First-principles data

Calculations on Cs2Co(SO4)2·6H2O Tutton's salt with r2SCAN+U yield a magnetic moment per atom of 0.10 μB/atom.
Calculations on Fe2Rh3Ir3 in Pmmm with r2SCAN meta-GGA yield a magnetic moment per atom of 0.00 μB/atom.